| formula | case | functional | remark | result |
|---|---|---|---|---|
| amorphous HfO2 surface with an OH density of 6.7 nm⁻² | reaction Hf(NMe2)4 → HfC8H24N4(H)* (in which the surface's O-H bond parts, with what it took from the surface in brackets; Hf(NMe2)4 = tetrakis(dimethylamido)hafnium) at a full inhibitor layer of bis(dimethylamino)dimethylsilane (bound by SiMe2(NMe2)2 + H* → SiC4H12N* + C2H7N; 1.7 per nm²), less one molecule per cell,, 1.19 nm² surface unit cell, gas-phase pressure of 10 Pa | transition-state theory on HSE06-D3(BJ)//r2SCAN+rVV10 | not checked against measurements; one patch of a glass that a learned potential made; other bonds change too; the product can fall back, so it assumes a further step that takes 1 s; with estimated vibrations | lg(r_net / s⁻¹) per site, competing pathways excluded, T = 150 °C 4.1; lg(r_net / s⁻¹) per site, competing pathways excluded, T = 250 °C 4.1; lg(r_net / s⁻¹) per site, competing pathways excluded, T = 350 °C 3.8 |
| amorphous SiO2 surface with an OH density of 4.1 nm⁻² | reaction O-H* + AlMe2(OiPr) → O-AlMe(OiPr)* + CH4 (AlMe2(OiPr) = isopropoxodimethylaluminium) at a full inhibitor layer of (dimethylamino)trimethylsilane (bound by SiMe3(NMe2) + H* → SiC3H9* + C2H7N; 2.8 per nm²), less one molecule per cell,, 1.45 nm² surface unit cell, gas-phase pressure of 10 Pa | transition-state theory on ωB97M-V//r2SCAN+rVV10 | not checked against measurements; an unconfirmed saddle; one patch of a glass that a learned potential made; the separated products may be too high; the slab has a lower form; with estimated vibrations | lg(r_net / s⁻¹) per site, competing pathways excluded, T = 150 °C 1.7; lg(r_net / s⁻¹) per site, competing pathways excluded, T = 250 °C 0.8; lg(r_net / s⁻¹) per site, competing pathways excluded, T = 350 °C 0.3 |
| amorphous Si3N4 surface with 4.3 NH2 nm⁻² and 4.3 NH nm⁻² | reaction Mo(CO)6 → Mo(CO)5* + CO at a full inhibitor layer of benzotriazole (bound by benzotriazole + NH2* → C6H4N3* + NH3; 3.4 per nm²), 1.16 nm² surface unit cell, gas-phase pressure of 10 Pa | transition-state theory on rev-vdW-DF2//r2SCAN+rVV10 | not checked against measurements; a higher saddle may lie on the way; from a constrained structure, not a true saddle; its edge-sharing tetrahedra may be unusually reactive; one patch of a glass that a learned potential made; the constraint may raise the top; the slab has a lower form; with estimated vibrations | lg(r_net / s⁻¹) per site, competing pathways excluded, T = 150 °C -36.8; lg(r_net / s⁻¹) per site, competing pathways excluded, T = 250 °C -29.9; lg(r_net / s⁻¹) per site, competing pathways excluded, T = 350 °C -25.1 |
| bare W(110) surface | reaction Hf(OiPr)4 → Hf(OiPr)3* + OiPr* (Hf(OiPr)4 = tetraisopropoxohafnium), 1.48 nm² surface unit cell, gas-phase pressure of 10 Pa | transition-state theory on optB88-vdW//r2SCAN+rVV10 | r2SCAN+rVV10 missed its lab check on sticking probabilities; a lower path may exist; the product can fall back, so it assumes a further step that takes 1 s | lg(r_net / s⁻¹) per site, competing pathways excluded, T = 150 °C -2.5; lg(r_net / s⁻¹) per site, competing pathways excluded, T = 250 °C -1.9; lg(r_net / s⁻¹) per site, competing pathways excluded, T = 350 °C -1.6; lg(r_net / s⁻¹) per site, competing pathways excluded, T = 450 °C -1.3 |